formula	system	theory	remark	result
non-crystalline SiO$_{2}$ with 4.1 surface OH groups per square nanometer	reaction [C5H8N2]H* + RuO4 → [C5H8N2]ORuO2(OH)* at a full inhibitor layer of 1,3-dimethylimidazol-2-ylidene (bound by IMe + H* → C5H9N2*; 0.7 per nm²), A = 1.45 nm² per cell	optB88-vdW//r²SCAN+rVV10	not checked against measurements; one patch of a glass that a learned potential made; the slab has a lower form	apparent barrier (transition state vs. separated reactants) 0.41 eV; energy barrier with respect to the adsorbed state 1.08 eV; reaction energy to the adsorbed products, relative to the separated reactants -1.58 eV
clean W(110) surface	reaction Hf(NEtMe)4 → C12H31HfN4* + H* (by C-H scission; Hf(NEtMe)4 = tetrakis(ethylmethylamido)hafnium) at a full inhibitor layer of butanethiol (bound by BuSH → C4H9* + S* + ½ H2; 2.7 per nm²), less one molecule per cell,, A = 1.48 nm² per cell	r²SCAN+rVV10	not checked against measurements	apparent barrier (transition state vs. separated reactants) -0.76 eV; energy barrier with respect to the adsorbed state 0.51 eV; transition-state destabilization by the inhibitor (positive if raised), inhibited minus uninhibited surface at their respective best sites 2.65 eV
non-crystalline Al$_{2}$O$_{3}$ with 7.2 surface OH groups per square nanometer	reaction PH3 → PH2* + H*, A = 1.11 nm² per cell	ωB97M-V//r²SCAN+rVV10	r2SCAN+rVV10 missed its lab check on barriers; one patch of a glass that a learned potential made; the slab has a lower form	apparent barrier (transition state vs. separated reactants) 2.00 eV
clean Ru(0001) surface	reaction [C6H15O3Si]* + Ru(dmbd)(CO)3 → [C6H15O3Si]Ru(dmbd)(CO)2* + CO (Ru(dmbd)(CO)3 = tricarbonyl(2,3-dimethylbutadiene)ruthenium) at a full inhibitor layer of trimethoxy(propyl)silane (bound by Si(nPr)(OMe)3 → SiC6H15O3* + ½ H2; 1.9 per nm²), A = 1.57 nm² per cell	rev-vdW-DF2//r²SCAN+rVV10	not checked against measurements	apparent barrier (transition state vs. separated reactants) 1.29 eV; energy barrier with respect to the adsorbed state 1.71 eV; reaction energy to the adsorbed products, relative to the separated reactants 1.14 eV; overall reaction energy, separated reactants to separated products 1.31 eV
bare Cu(111)	reaction Hf(MeCp)2Me(OMe) → Hf(MeCp)2(OMe)* + Me* (Hf(MeCp)2Me(OMe) = methoxo(methyl)bis(methylcyclopentadienyl)hafnium) at a full inhibitor layer of butanethiol (bound by BuSH → C4H9S* + ½ H2; 6.1 per nm²), 1.48 nm² cell	r²SCAN+rVV10	not checked against measurements; a surface atom is drawn up, over an unknown barrier; from a constrained structure, not a true saddle	apparent barrier (transition state vs. separated reactants) 2.83 eV; energy barrier with respect to the adsorbed state 3.38 eV; transition-state destabilization by the inhibitor (positive if raised), inhibited minus uninhibited surface at their respective best sites 3.46 eV
a-Si$_{3}$N$_{4}$ slab terminated by NH$_{2}$ (4.3 nm⁻²) and NH (4.3 nm⁻²)	reaction N-H* + Mo(C6H6)2 → N-Mo(C6H6)(C6H6·H)*, A = 1.16 nm² per cell	HSE06-D3(BJ)//r²SCAN+rVV10	r2SCAN+rVV10 missed its lab check on barriers; a lower path may exist; a structure isn't fully relaxed; an approximate top, which may be no true saddle; its edge-sharing tetrahedra may be unusually reactive; one patch of a glass that a learned potential made; the slab has a lower form	apparent barrier (transition state vs. separated reactants) 1.03 eV
bare TiN(100) surface	reaction Ru(tmm)(CO)3 → Ru(tmm)(CO)2* + CO* (Ru(tmm)(CO)3 = tricarbonyl(trimethylenemethane)ruthenium) at a full inhibitor layer of butanal (bound by butanal → C4H7O* + ½ H2; 5.6 per nm²), A = 1.78 nm² per cell	r²SCAN+rVV10	not checked against measurements; a higher saddle may lie on the way; from a constrained structure, not a true saddle; the inhibitors move aside, over an unknown barrier	apparent barrier (transition state vs. separated reactants) 2.08 eV; transition-state destabilization by the inhibitor (positive if raised), inhibited minus uninhibited surface at their respective best sites 2.85 eV
amorphous HfO2 with 6.7 OH per nm²	reaction [C6H6N]* + HfI4 → I* + [C6H6N]HfI3 at a full inhibitor layer of aniline (bound by aniline + OH* → C6H6N* + H2O; 4.2 per nm²), less one molecule per cell,, 1.19 nm² cell	HSE06-D3(BJ)//r²SCAN+rVV10	not checked against measurements; from a constrained structure, not a true saddle; one patch of a glass that a learned potential made; the constraint may raise the top	apparent barrier (transition state vs. separated reactants) -0.22 eV; energy barrier with respect to the adsorbed state 0.88 eV